Computed values

We ran r2SCAN+rVV10 on a Si atom (in a molecule with no bond to the surface; bonded to N and 3 C; one of 2 alike) of intact adsorbed SiMe3(NHSiMe3) on α-cristobalite SiO2(101) with 4.9 single silanols per nm² (coverage 0.61 per nm²) and found that its length of the Si–N bond is 1.77 Å, its shortest Si–C bond length is 1.86 Å, its longest Si-C bond distance is 1.87 Å and its height z (z = 0 at the top heavy atom of the adsorbate-free surface) is 2.4 Å. When a Si atom (in C2H6NSi; bonded to N, and to 3 Ru of the surface) of reacted SiH3(NMe2) (split into C2H6NSi (on Ru) and 3 × H (on Ru)) on bare Ru(0001) (coverage 0.99 per nm²) is calculated with r2SCAN+rVV10 (remark: other products may be lower), the length of the Si–N bond is 1.69 Å, the minimum adsorbate–substrate bond length d(Si–Ru) is 2.32 Å, the max. Si-Ru bond length (adsorbate-substrate) is 2.36 Å and the height z (z = 0 at the top heavy atom of the adsorbate-free surface) is 1.8 Å.